We ran r²SCAN+rVV10 on the reaction O-H* + O-SiH(NMe2)2* → (O)2SiH(NMe2)* + HNMe2 (later ligand exchange; following O-H* + SiH(NMe2)3 → O-SiH(NMe2)2* + HNMe2; the grafted Si is bonded to one O of the surface) on a-SiO2 with 4.1 OH/nm² (surface cell area 1.45 nm²) (remark: one patch of a glass that a learned potential made) and found that its ZPVE correction to the activation barrier is 0.06 eV and its zero-point energy correction to the reaction energy to the separated products is -0.01 eV.

We ran r²SCAN+rVV10 on the etch step (*Si)2SiF2 + HF(g) + H2O(g) → (*Si)SiF3 + *SiH + H2O(g) (HF breaking the Si-Si back bond, with H2O as the proton's relay; once the site has reacted with 1 HF) on Si(100)-(2×1) slab fully H-capped at the dimers, one H per dimer atom (surface unit cell of 1.18 nm²) and found that its ZPE correction to the activation energy from the adsorbed state is -0.07 eV, its zero-point contribution to the energy of the transition state above the separated reactants is 0.09 eV, its ZPE correction to the co-adsorption energy of the two molecules in the pre-reaction state is 0.16 eV and its ΔZPE of reaction (separated reactants → separated products) is 0.03 eV.

We ran r²SCAN+rVV10 on the reaction SiH3* → SiH2* + H* (decomposition of an adsorbed fragment; the group's H moves to a surface Ge atom that is three or more bonds from its site, and its Si atom bonds to a surface Ge atom that is two bonds from its site) at the two atoms of one dimer (Ge-SiH3 and Ge-H) on otherwise clean Si(001)-(2×1) with all first-layer atoms being Ge (surface cell area 2.36 nm²) and found that its ZPVE correction to the activation barrier is -0.08 eV.